DFT results

Crystal  Space group  System  Theory  Remark  Ionization energy [eV]  measured
hafnium oxysulfide (HfOS)  P2_13, cubic  (001) slab, 5.7 Å film  GGA-PBEsol  -  5.80  -
wurtzite cadmium selenide  -  (10-10) slab, 3.7 Å film  GGA-PBE  -  5.53  CdSe (wurtzite, P63mc): ionisation energy = 6.5 eV
CdZnAsI  R3m, rhombohedral  (11-20) slab, 4.4 Å film  GGA-PBEsol  -  5.64  -
SrZn2N2  P-3m1, trigonal  (11-20) slab, 7.1 Å film  GGA-PBE  -  3.46  -
BaBrI  -  neutral I vacancy in a sheet, 36-atom cell  PBE+D3(BJ)  doubtful  3.71  -
WSeTe  P-3m1, trigonal  2D form, 1 layer  HSE06@PBE  doubtful  5.44  -
LiBC  P63/mmc  (11-20) surface, 5.5 Å film  r²SCAN  -  4.29  -
Al5InAs6  Cm, monoclinic  (010) slab, 12.2 Å film  r²SCAN  -  5.56  -
WSSe  P-3m1  sheet, 1 layer  PBE+D3(BJ)  doubtful  5.77  -
Al2SeS  R3m  sheet, 3 layers  r2SCAN+D3(BJ)  doubtful  5.94  -
In2Sb6Se6TeS5  -  sheet  LAK  doubtful  5.42  -
In2GaAs2Sb  Cm, monoclinic  (010) slab, 6.4 Å film  r²SCAN  -  5.00  -